crystal	space group	theory	result
PbSi5C6	P31m	PET-MAD-S 1.6 (machine-learned potential)	G_VRH 150.9 GPa; Young's modulus (Voigt–Reuss–Hill average) 361.9 GPa; single-crystal elastic constant C11 422.9 GPa; single-crystal elastic constant C12 107.8 GPa; single-crystal elastic constant C13 66.43 GPa; single-crystal elastic constant C33 475.1 GPa
Ga6SbAs5	Cm	DFT (PBEsol)	G_VRH 37.85 GPa; Young's modulus (Voigt–Reuss–Hill average) 94.09 GPa; Γ-point frequency of the computational cell's topmost phonon branch 264.8 cm-1; energy relative to the composition-weighted average of GaSb and GaAs in their R-3m forms 9.447 meV atom⁻¹; Poisson's ratio (Hill) 0.243; empirical-model Hv 5.716 GPa
Li2ZnSiS2Se2	C2	MACE-MPA-0 (machine-learned potential)	G_VRH 19.32 GPa; Young's modulus (Voigt–Reuss–Hill average) 49.87 GPa; Poisson's ratio (Hill) 0.291; aggregate compressional wave velocity VP 4.503 km/s; speed of sound (shear waves, polycrystal) 2.446 km/s; Debye temperature from elastic constants 293.7 K
In3Al2As3P2	Cm	PET-OMAD-S (machine-learned potential)	G_VRH 29.98 GPa; Young's modulus (Voigt–Reuss–Hill average) 77.78 GPa; Γ-point frequency of the computational cell's topmost phonon branch 408.9 cm-1; Poisson's ratio (Hill) 0.297; empirical-model Hv 4.527 GPa; aggregate compressional wave velocity VP 4.759 km/s
Co4P4Se3S	R3	LDA+U	G_VRH 130.1 GPa; Young's modulus (Voigt–Reuss–Hill average) 310.5 GPa; Γ-point frequency of the computational cell's topmost phonon branch 441.5 cm-1; energy relative to the composition-weighted average of CoPSe and CoPS in their P213 forms 11.05 meV atom⁻¹; Poisson's ratio (Hill) 0.194; aggregate compressional wave velocity VP 7.276 km/s
HfPt2	I4/mmm	PET-MAD-S 1.6 (machine-learned potential)	G_VRH 50.42 GPa; Young's modulus (Voigt–Reuss–Hill average) 137.6 GPa; Poisson's ratio (Hill) 0.364
Pt6CuSb	Fm-3m	PET-OMat-S (machine-learned potential)	G_VRH 43.74 GPa; Young's modulus (Voigt–Reuss–Hill average) 122.2 GPa; single-crystal elastic constant C11 229.0 GPa; single-crystal elastic constant C12 183.0 GPa; single-crystal elastic constant C44 67.16 GPa; Poisson's ratio (Hill) 0.397
BeCu2Br4	I-42m	MACE-MPA-0 (machine-learned potential)	G_VRH 12.75 GPa; Young's modulus (Voigt–Reuss–Hill average) 32.67 GPa; single-crystal elastic constant C11 40.71 GPa; single-crystal elastic constant C12 13.62 GPa; single-crystal elastic constant C13 20.04 GPa; single-crystal elastic constant C33 34.75 GPa
Sc3AlO	Pm-3m	PET-OMAD-S (machine-learned potential)	G_VRH 67.80 GPa; Young's modulus (Voigt–Reuss–Hill average) 165.1 GPa; single-crystal elastic constant C11 183.4 GPa; single-crystal elastic constant C12 54.51 GPa; single-crystal elastic constant C44 70.15 GPa; Poisson's ratio (Hill) 0.218
LaPtGe2Sn	I4mm	SevenNet-l3i5 (machine-learned potential)	G_VRH 5.04 GPa; Young's modulus (Voigt–Reuss–Hill average) 14.83 GPa; single-crystal elastic constant C11 104.8 GPa; single-crystal elastic constant C12 82.54 GPa; single-crystal elastic constant C13 75.27 GPa; single-crystal elastic constant C33 103.6 GPa
Zn2Hg2SeTe3	Pmm2	N12	G_VRH 18.46 GPa; Young's modulus (Voigt–Reuss–Hill average) 48.56 GPa; Γ-point frequency of the computational cell's topmost phonon branch 175.2 cm-1; Poisson's ratio (Hill) 0.315; aggregate compressional wave velocity VP 3.162 km/s; speed of sound (shear waves, polycrystal) 1.642 km/s
ZrNiCuAl	F-43m	PET-OMAD-S (machine-learned potential)	G_VRH 39.72 GPa; Young's modulus (Voigt–Reuss–Hill average) 108.8 GPa; single-crystal elastic constant C11 182.0 GPa; single-crystal elastic constant C12 118.1 GPa; single-crystal elastic constant C44 45.93 GPa; Poisson's ratio (Hill) 0.370
In2SSe2	Imm2	DFT (PBEsol)	G_VRH 13.15 GPa; Young's modulus (Voigt–Reuss–Hill average) 33.32 GPa; Poisson's ratio (Hill) 0.267; aggregate compressional wave velocity VP 2.866 km/s; speed of sound (shear waves, polycrystal) 1.616 km/s
ZrAgGe2	P4/nmm	DFT (PBEsol)	G_VRH 69.01 GPa; Young's modulus (Voigt–Reuss–Hill average) 174.2 GPa; single-crystal elastic constant C11 202.5 GPa; single-crystal elastic constant C12 102.0 GPa; single-crystal elastic constant C13 80.02 GPa; single-crystal elastic constant C33 175.6 GPa
La2W4SiGe3C2	I4mm	PET-OMAD-S (machine-learned potential)	G_VRH 86.97 GPa; Young's modulus (Voigt–Reuss–Hill average) 220.0 GPa; Γ-point frequency of the computational cell's topmost phonon branch 736.5 cm-1; energy relative to the composition-weighted average of LaW2Si2C and LaW2Ge2C in their P4/mmm forms -3.500 meV atom⁻¹; Poisson's ratio (Hill) 0.265; aggregate compressional wave velocity VP 5.034 km/s
Be2CdHgS4	I-4	MACE-MPA-0+D3(BJ) (machine-learned potential)	G_VRH 31.97 GPa; Young's modulus (Voigt–Reuss–Hill average) 84.50 GPa; single-crystal elastic constant C11 111.2 GPa; single-crystal elastic constant C12 66.94 GPa; single-crystal elastic constant C13 66.79 GPa; single-crystal elastic constant C33 91.86 GPa